Calculated properties

Crystal & Symmetry & System & Theory & Remark & Result \\
\hline
hexagonal AlN (aluminum nitride) & No. 186 & oxygen on the nitrogen site at the (10-10) inversion domain boundary (IDB*), charge +1 & HSE06 on r2SCAN geometries & not checked against measurements & E$_{seg}$ at the site nearest the fault plane, negative for binding -0.137 eV \\
cubic Ge (germanium) & No. 227 & C replacing Ge at the coherent twin interface with (111) twin plane, charge 0 & PBEsol on rescaled r2SCAN geometries (VASP) & not checked against measurements & E$_{seg}$ at the site nearest the fault plane, negative for binding 0.028 eV; ΔE$_{seg}$ (most favorable site near the fault, negative = segregation favored) -0.016 eV \\
cubic Au (gold) & No. 225 & Ta replacing Au at the coherent twin interface with (111) twin plane & RPBE on r2SCAN geometries & not checked against measurements & E$_{seg}$ at the site nearest the fault plane, negative for binding 0.064 eV; ΔE$_{seg}$ (most favorable site near the fault, negative = segregation favored) 0.013 eV \\
cubic Cu (copper) & No. 225 & Ca_Cu at the ESF on the (111) plane & RPBE on r2SCAN geometries & not checked against measurements & E$_{seg}$ at the site nearest the fault plane, negative for binding -0.052 eV \\
cubic GaAs (gallium arsenide) & No. 216 & interstitial Cu atom at an intrinsic stacking fault (ISF) on (111), charge +1 & r2SCAN (VASP) & not checked against measurements; uncertain by about 0.005 eV from the potential step across the fault & minimum segregation energy over sites in the planar fault, for the side of the polar fault on which the defect has the lower energy, negative if bound to the fault -0.089 eV \\
GaSb & F-43m & Si on Ga's site at the intrinsic stacking fault on (111), charge +1 & HSE06 on r2SCAN geometries & not checked against measurements & dopant segregation energy at the site closest to the fault plane, taken from the side of the polar fault with the lower dopant energy, negative values meaning segregation is favored -0.002 eV \\
cubic Ag (silver) & No. 225 & Sb replacing Ag at the coherent twin interface with (111) twin plane & r2SCAN (VASP) & not checked against measurements & E$_{seg}$ at the site nearest the fault plane, negative for binding -0.030 eV \\
NiAl & Pm-3m & Ge on Al's site at the antiphase boundary on (110), with a shift of 1/2[1-11], after sliding sideways from the ideal structure & RPBE on r2SCAN geometries & not checked against measurements & E$_{seg}$ at the site nearest the fault plane, negative for binding -0.299 eV \\
cubic Si (silicon) & No. 227 & Al_Si at the (111) intrinsic stacking fault, charge 0, with its carrier, as in a heavily doped crystal & r2SCAN (VASP) & not checked against measurements & E$_{seg}$ at the site nearest the fault plane, negative for binding -0.136 eV \\
cubic BN (boron nitride) & No. 216 & Tl_B at the (111) intrinsic stacking fault, charge 0 & HSE06 on r2SCAN geometries & not checked against measurements & E$_{seg}$ at the site nearest the fault plane, negative for binding -0.535 eV \\
cubic SiC (silicon carbide) & No. 216 & Zr replacing Si at the coherent twin interface with (111) twin plane, a rotation twin, charge 0 & HSE06 on r2SCAN geometries & not checked against measurements & E$_{seg}$ at the site nearest the fault plane, negative for binding 0.017 eV; ΔE$_{seg}$ (most favorable site near the fault, negative = segregation favored) -0.210 eV \\
boron incorporated at one lattice site of the aluminum plane that terminates the (001) surface of theta-phase CuAl$_2$ & - & B relaxes off the site & BEEF-vdW on rescaled rev-vdW-DF2 geometries & the same calculation in rev-vdW-DF2 missed its lab check on pure metals; reference state: run without spin, though it may be magnetic & segregation energy E$_{seg}$ with respect to the same type of site at a depth of 4.7 Å (negative if this site is favoured) -0.71 eV \\